Computed values

Compound; Symmetry; System; experimental value; Theory; Remark; Result
3C-SiC; F-43m; Al on Si's site, in its lowest form at each charge; SiC (3C, F-43m): defect level above the valence band = 270 meV (for Al, acceptor, shallowest site); r²SCAN; not checked against measurements; "acceptor ionization energy (0/-) 0.08 eV; pressure coefficient of the energy separation from the VBM up to the (0/-1) level 1 meV/GPa; ∂(E_CBM − ε(0/-1))/∂P -4 meV/GPa"
beta-Si3N4; P63/m; Ga on Si's site; -; G0W0 from r²SCAN + r²SCAN relaxation energies; "may be too deep; the host's gap may be too narrow; not converged with the cell's size; not checked against measurements"; acceptor ionization energy (0/-) 0.72 eV
an adatom of Pt on free-standing monolayer 2H-MoS2; -; -; -; r²SCAN+rVV10; such values missed their lab check; "(+/0) defect level above the top of the valence band -0.17 eV; donor ionization energy (+/0) 1.94 eV; ε(+1/0) vs. vacuum -6.33 eV; acceptor ionization energy (0/-) 2.13 eV; (0/-) defect level below the bottom of the conduction band -0.36 eV; ε(0/-1) vs. vacuum -4.03 eV"
single interstitial Ga atom in a-Si₃N₄; -; mean over cells' lowest sites; -; r²SCAN; "not checked against measurements; a learned potential made the glass; the guest binds to a flaw of the glass in some cells"; (3+/+) defect level above the top of the valence band 0.69 eV
alpha-quartz SiO₂; -; vacancy–Mg defect pair (Vac_O–Mg_Si), in its lowest form at each charge; -; HSE; "its two charges lie on unlike sites or axes; not checked against measurements"; "(-/2-) defect level above the top of the valence band 5.28 eV; pressure coefficient of the energy separation from the VBM up to the (-1/-2) level -39 meV/GPa; ∂(E_CBM − ε(-1/-2))/∂P 144 meV/GPa"
wurtzite AlN; -; N vacancy defect (Vac_N), net spin 1 μB at charge +2 and 0 μB at charge +1; -; DD-r²SCAN; -; "(2+/+) defect level above the top of the valence band 1.54 eV; (2+/+) defect level below the bottom of the conduction band 5.11 eV"
ceria (CeO₂); -; Cr interstitial (Crᵢ); -; DD-RSH-CAM; "a lower state may be missing; less sure for a partly filled d or f shell; r2SCAN misplaces the host's 4f levels; a charge may not be stable; an unsure finite-size correction; this method missed its lab check"; "(6+/5+) defect level above the top of the valence band 0.10 eV; (6+/5+) defect level below the bottom of the conduction band 5.04 eV"
alpha-GeSe; Pnma; N on Se's site; -; DD-RSH-CAM; "not converged with the cell's size; a charge may not be stable; this method missed its lab check"; "(+/0) defect level above the top of the valence band 0.06 eV; donor ionization energy (+/0) 1.23 eV; acceptor ionization energy (0/-) 0.18 eV; (0/-) defect level below the bottom of the conduction band 1.12 eV"
N_S in free-standing monolayer 1T-SnS₂; -; -; -; r²SCAN+rVV10+SOC; such values missed their lab check; "acceptor ionization energy (0/-) 1.25 eV; (0/-) defect level below the bottom of the conduction band 0.70 eV; ε(0/-1) vs. vacuum -5.86 eV"
baddeleyite-type HfO₂; -; Ba-for-Hf substitution (Ba_Hf); -; HSE; "a charge may not be stable; the host's gap may be too narrow"; "acceptor ionization energy (0/-) 1.21 eV; (0/-) defect level below the bottom of the conduction band 4.47 eV"
amorphous indium gallium zinc oxide (In:Ga:Zn = 5:1:3 in atomic ratio) with interstitial oxygen; -; at a site where it rests at charge 0 as a peroxide ion, with O bonded to Ga at 1.87 Å, In at 2.20 Å, and O bonded to Zn at 1.98 Å, Zn at 2.07 Å; -; HSE; "a learned potential made the glass; not checked against measurements, and a related check on crystals missed; one site in one model"; (0/2-) defect level above the top of the valence band 1.62 eV
B-Nb2O5; C2/c; interstitial C; -; r²SCAN with HSE06 band edges + a polaron self-interaction correction; "a lower state may be missing; the host's gap is unsure"; "(4+/3+) defect level above the top of the valence band 3.22 eV; (4+/3+) defect level below the bottom of the conduction band 0.84 eV; (3+/0) defect level above the top of the valence band 3.61 eV; (3+/0) defect level below the bottom of the conduction band 0.45 eV"
Al_W defect in a free-standing 2H-WS₂ monolayer; -; -; -; HSE; "a charge is only barely stable; such values missed their lab check"; "(+/0) defect level above the top of the valence band 0.06 eV; donor ionization energy (+/0) 2.30 eV; ε(+1/0) vs. vacuum -6.05 eV"
beta-Ga₂O₃; -; H–vacancy defect pair (Hᵢ–Vac_O), on the O site with 3 Ga neighbours at a mean 1.91 Å, net spin 1 μB at charge +2 and 0 μB at charge +1, in a metastable form at charge +1; -; DD-r²SCAN; "one charge is never the lowest (negative U); the pair isn't bound at some charges"; "(2+/+) defect level above the top of the valence band 3.02 eV; (2+/+) defect level below the bottom of the conduction band 2.52 eV"
hexagonal GaN; -; Na interstitial (Naᵢ); -; HSE06 + a hydrogenic model with r²SCAN's band mass; "a lower state may be missing; the host's gap may be too narrow; this method missed its lab check"; "(+/0) defect level above the top of the valence band 3.19 eV; donor ionization energy (+/0) 0.03 eV"
isolated tungsten adatom on an unsupported 2H-WSe₂ monolayer; -; -; -; r²SCAN+rVV10; "the same atoms are lower as another defect; such values missed their lab check"; "(2+/+) defect level above the top of the valence band -0.55 eV; (2+/+) defect level below the bottom of the conduction band 2.25 eV; ε(+2/+1) vs. vacuum -5.89 eV; (+/0) defect level above the top of the valence band 0.37 eV; donor ionization energy (+/0) 1.33 eV; ε(+1/0) vs. vacuum -4.98 eV"
Se_Sn point defect in unsupported puckered 2D SnSe; -; -; -; rev-vdW-DF2; "the same atoms are lower as another defect; an unsure charge correction; such values missed their lab check"; "(0/2-) defect level above the top of the valence band 0.25 eV; (0/2-) defect level below the bottom of the conduction band 0.76 eV; ε(0/-2) vs. vacuum -4.28 eV"
monoclinic ZrO₂; P2₁/c; F–Cl defect pair (F_O–Cl_O), in its lowest form at each charge; -; HSE; not checked against measurements; "(+/0) defect level above the top of the valence band 4.92 eV; pressure coefficient of the energy separation from the VBM up to the (+1/0) level 2 meV/GPa; ∂(E_CBM − ε(+1/0))/∂P -5 meV/GPa"
diamond-cubic Ge; Fd-3m; substitutional Au (Au_Ge), net spin 1 μB at charge 0 and 0 μB at charge -1; Ge (Fd-3m): defect level above the valence band = 0.15 eV (for Au, acceptor), defect level below the conduction band = 0.19 eV (for Au, acceptor); HISS; "the spin is unsure; this method missed its lab check"; "acceptor ionization energy (0/-) 0.30 eV; (0/-) defect level below the bottom of the conduction band 0.76 eV"
free-standing MoSi₂N₄ monolayer with Mg at the Si site; -; -; -; r²SCAN+rVV10; such values missed their lab check; "acceptor ionization energy (0/-) 0.42 eV; (0/-) defect level below the bottom of the conduction band 1.48 eV; ε(0/-1) vs. vacuum -5.05 eV"
Zn-substituted h-BN monolayer with an adjacent V_N, Zn on the B sublattice, free-standing; -; -; -; rev-vdW-DF2; such values missed their lab check; "acceptor ionization energy (0/-) 3.98 eV; ε(0/-1) vs. vacuum -1.99 eV"
bromellite (BeO); -; H–F defect pair (Hᵢ–F_O), in its lowest form at each charge; -; HSE; "the pair may not be bound; not checked against measurements"; "(2+/0) defect level above the top of the valence band 4.36 eV; pressure coefficient of the energy separation from the VBM up to the (+2/0) level 1 meV/GPa; ∂(E_CBM − ε(+2/0))/∂P 49 meV/GPa"
HfZrO4; P-1; N on O's site, an ordered alloy, on the 2i site with 1 Hf + 2 Zr + 1 O neighbours at a mean 2.20 Å; -; G0W0 from r²SCAN + r²SCAN relaxation energies; "an unsure finite-size correction; the host's gap may be too narrow; not converged with the cell's size; not checked against measurements"; "(5+/4+) defect level above the top of the valence band 0.56 eV; (4+/2+) defect level above the top of the valence band 1.38 eV"
sapphire (Al₂O₃); -; Sb-for-Al substitution (Sb_Al), net spin 0 μB at charge +2 and 1 μB at charge +1; -; HSE; one charge is never the lowest (negative U); "(2+/+) defect level above the top of the valence band 4.36 eV; (2+/+) defect level below the bottom of the conduction band 3.75 eV"
c-Si; -; Au interstitial (Auᵢ), net spin 1 μB at charge 0 and 0 μB at charge -1, in a metastable form at charge 0; -; HISS; "one charge is never the lowest (negative U); this method missed its lab check"; "acceptor ionization energy (0/-) 0.96 eV; (0/-) defect level below the bottom of the conduction band 0.46 eV"
InGaZnO₄; P2/m; O–Ga defect pair (Oᵢ–Ga_Zn), with its cations ordered, in its lowest form at each charge; -; r²SCAN; "the pair may not be bound; not checked against measurements"; "(+/-) defect level above the top of the valence band 1.02 eV; pressure coefficient of the energy separation from the VBM up to the (+1/-1) level -13 meV/GPa; ∂(E_CBM − ε(+1/-1))/∂P 33 meV/GPa"
extra Mg atom in phosphosilicate glass with one P to eight Si; -; mean over cells' lowest sites; -; r²SCAN; "not checked against measurements; the glass is a bond-switching model"; (2+/0) defect level above the top of the valence band 2.57 eV